crystal	space group	method	tuned share of exact exchange at short range [%]	spread of the Wannier function that it's tuned on [Å²]
LuAlGeO5	Pbam	an optimally tuned hybrid (PBE-based)	29.9	1.02
BiGaO$_{3}$	No. 161	an optimally tuned hybrid (PBE-based)	20.8	1.24
NaTlF$_{4}$	No. 141	an optimally tuned hybrid (PBE-based)	35.4	2.04
Sr$_{2}$ScIn$_{3}$O$_{8}$	No. 31	an optimally tuned hybrid (PBE-based)	23.7	1.25